## α-LiIO<sub>3</sub>, +3% uniaxial deformation along [0001], cell otherwise fixed
LDA results
strain energy per atom: 2.242 meV atom⁻¹
σ<sub>uniaxial</sub> (tensile > 0): 2.019 GPa